compound; symmetry; system; theory; remark; result
lone Cr adatom at a square-microfaceted A step on Ag(111); -; -; transition-state theory on r²SCAN+rVV10; "this method missed its lab check on barriers; only a scale, as the barrier is under 3 kT"; "rate per path of hopping on the terrace (25 °C) 2.1e+11 s⁻¹; rate per path of hopping on the terrace (100 °C) 3.1e+11 s⁻¹; rate per path of hopping on the terrace (250 °C) 4.9e+11 s⁻¹; rate per path of hopping on the terrace (400 °C) 6.4e+11 s⁻¹"
amorphous SiBCN with 8 at.% H (Si₂₈B₂₄N₅₄C₈H₁₀ model); -; one Xe atom, at one cell's bottleneck, in a ring of 5 Si, 2 B, 2 C and 5 N atoms, centred 1.78 Å from the nearest atom of the undisturbed glass, closest contact Xe to B 2.46 Å; r²SCAN+rVV10; "not checked against measurements; the glass is a bond-switching model"; "barrier to permeation (highest point of the easiest path through the glass, relative to the free gas) 3.08 eV; barrier to diffusion (highest point of the easiest path through the glass, relative to the lowest site) 3.61 eV; zero-point correction to the barrier to permeation 0.02 eV"
SiO₂(101) (α-cristobalite, 4.9 single silanols/nm²); -; "reaction O-W(NtBu)2(NMe2)* + NH3 → O-W(NtBu)(NH2)(NHtBu)(NMe2)* (addition across a double bond; following O-H* + W(NtBu)2(NMe2)2 → O-W(NtBu)2(NMe2)* + HNMe2; the grafted W is bonded to one O of the surface), simulation box cross-sectional area: 1.63 nm2"; HSE06-D3(BJ)//r²SCAN+rVV10; not checked against measurements; "reaction energy (from the separated reactants to the product) 0.29 eV; reaction energy (from the separated reactants to the product, at the best site found) -0.15 eV"
hexagonal La2O3; P-3m1; Al on La's site next to Si on La's site, charge -1, C1 symmetry; HSE06 at r²SCAN's lattice; the structure may be metastable in r2SCAN; "mean distance from Si to 2 O neighbours (for the defect's Si) 1.711 Å; mean distance from Al to 4 O neighbours (for the defect's Al) 1.793 Å"
gaseous TeCl(NEt2); -; name: chloro(diethylamido)tellurium; ωB97X-D3(BJ); -; zero-point energy 3.845 eV
4H-silicon carbide; -; P replacing C next to vanadium replacing Si, most stable geometry for each charge state; r2SCAN; not checked against measurements; "relaxation volume (charge +1, Fermi level at the valence band top) 13.5 Å³; relaxation volume (charge +1, Fermi level at the conduction band bottom) 13.8 Å³; slope of the formation energy with tensile biaxial strain in the (001) plane (charge +1, Fermi level at the valence band top) -503 meV/%; slope of the formation energy with tensile strain under uniaxial stress along [100] (charge +1, Fermi level at the valence band top, minimum over orientations) -202 meV/%; slope of the formation energy with tensile strain under uniaxial stress along [100] (charge +1, Fermi level at the valence band top, maximum over orientations) -200 meV/%"
gas-phase protolysis MoH2(EtCp)2 + HI → MoH(EtCp)2I + H2; -; -; ωB97M-V//ωB97X-D3(BJ); -; "Eckart tunneling factor at the highest transition state (100 °C) 1.3; Eckart tunneling factor at the highest transition state (200 °C) 1.2; Eckart tunneling factor at the highest transition state (300 °C) 1.1; Eckart tunneling factor at the highest transition state (400 °C) 1.1"
zinc-blende GeSi; No. 216; Co replacing Ge (CoGe), ordered approximant, 1×10²⁶ neutral defects/m³, unpaired electrons per defect: 1; r²SCAN + T-matrix and Boltzmann transport; "this method missed its lab check; leaves out scattering by the defect's spin or reorientation; rough, as its electronic state depends on the k-points; the real, disordered material conducts heat much less well"; "mean phonon-defect scattering rate from the mass change alone (0.5 THz) 0.00034 ns⁻¹; mean phonon-defect scattering rate from the mass change alone (1 THz) 0.0058 ns⁻¹; mean phonon-defect scattering rate from the mass change alone (1.5 THz) 0.033 ns⁻¹; mean phonon-defect scattering rate from the mass change alone (2 THz) 0.14 ns⁻¹; mean phonon-defect scattering rate from the mass change alone (3 THz) 1.9 ns⁻¹; mean phonon-defect scattering rate from the mass change alone (4 THz) 4.4 ns⁻¹"
aniline adsorbed on GaN(0001), with H on three in four of the top Ga atoms; -; undissociated, 0.95 molecules/nm²; rev-vdW-DF2//r²SCAN+rVV10; "not checked against measurements; the slab has an unscreened polarization field; a bond of the surface opens"; adsorption energy (negative if bound) -1.65 eV
pentatitanium trisilicide; No. 193; Fe diffusion via vacancies, Ti-site substitutional–vacancy pair, vacancy also on the Ti site; PBEsol on r²SCAN geometries; -; magnetic moment of Fe (in the lowest state) 0.73 μB
ScAl; Pm-3m; Ag migration by the vacancy mechanism, on Al's site, paired with a vacancy of Al; optB86b-vdW on r²SCAN geometries; not checked against measurements; solute-vacancy binding energy (positive if they attract) -0.02 eV
clean rutile TiO₂(110); -; "Si atom (in Cl3Si; bonded to 3 Cl, and to O of the surface) of the adsorbed product of the step Si2Cl6 → SiCl3* + SiCl3* (SiCl3 = trichlorosilyl), surface coverage 0.87 nm⁻²"; r²SCAN on r²SCAN+rVV10 geometries; the product may have lower forms; "Bader charge of Si (ground state) 2.98 e; Bader charge of Si (with the core hole, counting its charge) 2.61 e; adsorbate's gain of Bader electrons with the core hole (which overstates the charge transfer) 0.32"